Simulation summary

Crystal; Symmetry; Case; Method; Remark; Average outward displacement of the defect's nearest neighbors [Å]; Maximum change in position of a host atom [Å]
monoclinic AuAg₃; C2/m; neutral missing Ag atom (next to 9 Ag and 3 Au), 36 atoms/cell; r2SCAN; -; -0.038; 0.059
monoclinic CsTaI₆; C2/c; neutral missing Ta atom, 32 atoms/cell; r2SCAN; doubtful: the cell, or its vacuum, may be too small for this result; 0.215; 1.708
MnS2; Pm; neutral S vacancy (site 4 of 4), 24-atom cell; rVV10; -; 0.381; 0.476
orthorhombic RhPt₂B; Pmmn; neutral missing Rh atom, 32 atoms/cell; r2SCAN; -; 0.059; 0.135
Ti2CSi; P63/mmc; neutral C-on-Si antisite, 32-atom cell; r2SCAN; -; -0.001; 0.102
Cd3ZnSe4; P-43m; neutral Se vacancy, 32-atom cell; r2SCAN; -; -0.295; 0.651
NpAu2Si2; I4/mmm; neutral Si vacancy, 25-atom cell; PBEsol; -; -0.298; 0.704
Cd7HgSe7Te; Cm; neutral Se vacancy (site 7 of 7), 32-atom cell; r2SCAN; -; -0.253; 0.830
tetragonal germanium phosphide; -; neutral Ge antisite on the P site, 32 atoms/cell; r2SCAN; -; 0.033; 0.068
tetragonal K₅PtAuO₂; P4/mmm; neutral missing K atom (14-fold site), 36 atoms/cell; r2SCAN; -; 0.111; 0.200
rhombohedral ZrMoN₂; R3̄; neutral missing Zr atom (site 2 of 2), 48 atoms/cell; r2SCAN; -; 0.056; 0.202
trigonal ordered Cd₀.₅Zn₀.₅Se₀.₈₇₅Te₀.₁₂₅; P3m1; neutral missing Se atom (site 6 of 7), 48 atoms/cell; r2SCAN; -; 0.000; 0.823
tetragonal Pd₉AgZn₂; P4/mmm; neutral Ag antisite on the Pd site (site 2 of 4), 48 atoms/cell; r2SCAN; -; 0.020; 0.048
orthorhombic SnAl₂O₄; Ama2; neutral missing O atom (site 1 of 3), 42 atoms/cell; HSE06; -; -0.233; 0.258
tetragonal MgAuCu₂; P4/mmm; neutral missing Au atom, 32 atoms/cell; r2SCAN; -; -0.026; 0.139
hexagonal TaNiGe; P6̄2m; neutral Ta antisite on the Ni site, 27 atoms/cell; r2SCAN; -; 0.036; 0.205
tetragonal HfFePdAl; I4̄m2; neutral Al antisite on the Pd site, 32 atoms/cell; PBEsol; -; 0.017; 0.045
NbW3Se6Te2; P3m1; neutral Nb-on-Te antisite (site 1 of 2), 36-atom cell; r2SCAN+rVV10; -; -0.208; 0.214
tetragonal Sr₂MgPt₄Ga₃; P4̄m2; neutral Pt antisite on the Mg site, 40 atoms/cell; r2SCAN; -; -0.005; 0.076
rhombohedral ordered In₀.₇₅Ga₀.₂₅As₀.₇₅Sb₀.₂₅; R3m; neutral missing Ga atom, 32 atoms/cell; r2SCAN; -; -0.224; 0.354
orthorhombic YMoN₃; Ama2; neutral missing Mo atom, 30 atoms/cell; r2SCAN; -; 0.068; 1.530
triclinic Zr₂Ti₄MoN₇; P1̄; neutral missing Ti atom (site 2 of 2), 42 atoms/cell; r2SCAN; -; 0.080; 0.239
trigonal Sc₂Au₃In; P3̄m1; neutral missing Au atom (next to 6 Au, 3 In and 5 Sc), 36 atoms/cell; r2SCAN; -; -0.062; 0.132
cubic Sc₆Al₂CN; Fm3̄m; neutral missing Al atom, 40 atoms/cell; r2SCAN; -; 0.053; 0.053